Calculated properties

r²SCAN+D3(BJ) gives FeTaTe3 in P21/m a lattice parameter a of 7.538 Å, a unit cell dimension b of 3.640 Å, a lattice parameter c of 10.04 Å, a crystal density of 7.945 g/cm^3, a mean nearest-neighbour distance of 2.671 Å and an angle between the a and c axes of the conventional cell of 109.9 deg.